Calculated properties

Q: What does binary-encounter-Bethe (BEB) theory on Hartree-Fock orbitals with an ωB97M-V threshold give for gaseous CrOBr2 (name: dibromooxochromium) (remark: not checked against measurements; its ionization threshold is unsure)?
A: The total ionization cross section at an incident electron energy of 12 eV is 0.260 Å².

Q: What does binary-encounter-Bethe (BEB) theory on G0W0 levels//ωB97X-D3(BJ) give for gaseous Pd(O2CH)2 (name: bis(formato)palladium) (remark: not checked against measurements)?
A: The total ionization cross section at an incident electron energy of 12 eV is 0.301 Å², the total ionization cross section at an incident electron energy of 15 eV is 1.70 Å², the total ionization cross section at an incident electron energy of 20 eV is 4.59 Å², the total ionization cross section at an incident electron energy of 30 eV is 9.32 Å², the total ionization cross section at an incident electron energy of 50 eV is 13.9 Å² and the total ionization cross section at an incident electron energy of 70 eV is 15.4 Å².

Task: estimate the binary-encounter-Bethe (BEB) theory on G0W0 levels//ωB97X-D3(BJ) result for gaseous CrO2(OH)(OiPr) (name: hydroxo(isopropoxo)dioxochromium) (remark: not checked against measurements).
Answer: total ionization cross section at an incident electron energy of 12 eV 0.123 Å², total ionization cross section at an incident electron energy of 15 eV 1.40 Å², total ionization cross section at an incident electron energy of 20 eV 5.09 Å², total ionization cross section at an incident electron energy of 30 eV 10.8 Å², total ionization cross section at an incident electron energy of 50 eV 16.2 Å² and total ionization cross section at an incident electron energy of 70 eV 18.0 Å²

Task: estimate the binary-encounter-Bethe (BEB) theory on G0W0 levels//ωB97X-D3(BJ) result for gaseous Mn(OAc)2 (name: bis(acetato)manganese) (remark: not checked against measurements).
Answer: total ionization cross section at an incident electron energy of 12 eV 0.275 Å², total ionization cross section at an incident electron energy of 15 eV 1.60 Å², total ionization cross section at an incident electron energy of 20 eV 5.19 Å², total ionization cross section at an incident electron energy of 30 eV 11.0 Å², total ionization cross section at an incident electron energy of 50 eV 16.6 Å² and total ionization cross section at an incident electron energy of 70 eV 18.5 Å²